Computed values

* Li-Ni-Zn compound Li2Ni3Zn4 [P-3m1]: r²SCAN modulus of elasticity in shear 41 GPa, Young's modulus E 110 GPa
* niobium vanadium silicide (Nb4V2Si5) [Ibam]: PBEsol+DMFT at 600 K with a fixed double counting, paramagnetic PM-state E_gap (DMFT) 0.0 eV, ratio of the DMFT effective mass to the band mass 1.16, Sommerfeld coefficient γ per formula unit from DMFT 19.1 mJ/(mol K²), largest single-axis instantaneous local moment from dynamical mean-field theory 1.84 μB, maximum persistent local moment μ_loc (one Cartesian component, paramagnetic DMFT) 0.20 μB
* manganese iron boride (Mn2FeB2) [Cmmm]: r²SCAN modulus of elasticity in shear 147 GPa, Young's modulus E 358 GPa
* Sr2MnO4 [I4/mmm]: r²SCAN maximum local magnetic moment 2.43 μB, μ0M 0.00 T, ferromagnetic stabilization energy relative to the lowest competing magnetic order -70 meV per magnetic atom [experimental value: ordered moment = 2.42 μB (K2NiF4 type, for Mn, along c, neutron diffraction)]